Task: estimate the DFT-HSE06 result for CaMg₃Ti₄O₁₂ (No. 6) (remark: doubtful: the cell and its end members may not have kept one structure).
Answer: ΔE_mix vs. Pnma CaTiO₃ and Pnma MgTiO₃ 18.65 meV per atom

Q: What does rSCAN give for CaMgTi2O6 (Pmn21) (remark: doubtful: it includes the strain energy of another functional's geometry)?
A: The ΔE_mix vs. Pnma CaTiO₃ and Pnma MgTiO₃ is 24.18 meV per atom.